Simulation summary

GaSb (P2/m); HSE06 hybrid DFT; calculated Eg 0.0 eV [experimental value: GaSb (zincblende, F-43m): band gap = 0.75 eV (300 K)]
Rb2SrCdP2 (P-4m2); r²SCAN+D4+SOC; effective mass of electrons 0.17 m_e
AgCuAl2S4 (No. 121), at 5 GPa; DFT (PBEsol); V/N 18 Å3/atom
Rb2NaCoH6 (P-3m1), +2.4% shear strain between [0001] and [1-100]; HSE06+BSE; 50th-percentile optical transition energy 6.945 eV
CsK5As2 (P3m1); PET-OMAD-S (machine-learned potential); min. optical phonon freq. at Γ (imag. as negative) 44.72 1/cm
Y6IrS12 (No. 148); DFT (PBEsol); V/N 22 Å3/atom
RbBeAs (No. 194); DFT (PBEsol) (remark: doubtful); static dielectric constant 11
Ti5Pb (No. 65), +0.5% biaxial strain in the (001) plane; r2SCAN meta-GGA; longest Ti bond length in the first coordination shell 3.113 Å; perpendicular strain ε⊥ along the (001) normal -0.663 %
pyrite-type SiN2, +2.4% biaxial strain in the (001) plane; DFT (PBEsol); V/N 8 Å3/atom
Mn8Co10NiPd (No. 139), +2.4% biaxial strain in the (001) plane; PET-OMat-S (machine-learned potential); V/N 12 Å3/atom
TiSn3SSe7 (No. 156), +1.5% biaxial strain in the (0001) plane, other dimensions held; HSE06+D3; mean nearest-neighbor separation 2.654 Å; min. Se–1NN distance 2.600 Å; longest Se bond length in the first coordination shell 2.693 Å
C6H8N2 (No. 14); HSE06+D3; calculated Eg 4.1 eV
C10H8I2N2Pt (No. 15); r²SCAN+D3(BJ)-ATM; directionally averaged hole effective mass (harmonic mean) 3.172 m_e
CaTiSeO6 (P-31m); vdW-DF (remark: doubtful: a missing or small moment may come from starting with too little spin, or none); density of states N(E) averaged over approximately EF ± 0.4 eV 0.634 states/eV per atom; highest spin moment of any atom 0.000 Bohr magnetons
C16H8N2 (No. 2), at 3 GPa; PET-OMat-S+D3(BJ) (machine-learned potential) (remark: without LO-TO splitting); ω_max(Γ) 3180 1/cm
wurtzite cadmium selenide (No. 186), +4.5% shear strain between [0001] and [11-20]; LAK; calculated Eg 1.2 eV [experimental value: unstrained CdSe (α, P63mc): band gap = 1.74 eV (298 K)]